At the r²SCAN level, lacunar spinel V4GeSe8 (001) (5.0 Å thick layer) (remark: doubtful: the result may owe much to the strain of another method's geometry) shows a net magnetic moment μ of 0.46 Bohr magnetons per atom.
At the WC level, As-site P (PAs) (next to 4 Al) in Al3GaN2As2 [P3m1] (1 in every 8 substituted) shows a D(E) averaged from about 0.4 eV below to about 0.4 eV above E_F of 0.109 states/eV per atom.
At the PBEsol level, Ti2HfC2N (11-20) [P3m1] (9.3 Å thick layer) shows a WF of 3.65 eV.
At the HSE06 level, a neutral Fe-on-Co antisite (FeCo) in PtCo4Fe3 [I4/mmm] (pure-element reservoirs, 32-atom supercell) (remark: doubtful: it includes the strain energy of another functional's geometry) shows a formation energy of 0.47 eV.
At the rev-vdW-DF2 level, Mo2V2S4Te3Se [Pm] shows a net magnetic moment μ of 0.12 Bohr magnetons per atom.
According to PBEsol, Ir2TaMg (110) [P4/mmm] (8.5 Å thick layer) has a calculated E_g of 0.00 eV.
At the PET-OMat-S (machine-learned potential) level, a neutral P interstitial in InAl2N2P [Cm] (36-atom cell, from the pure elements) shows a formation energy of 2.99 eV.
At the PBEsol level, O-site Cl (ClO) (next to 2 Ca and 3 Ti) in Ti2CaO4 [Cmcm] (1 in every 24 substituted) shows a D(E) averaged from about 0.4 eV below to about 0.4 eV above E_F of 0.425 states/eV per atom.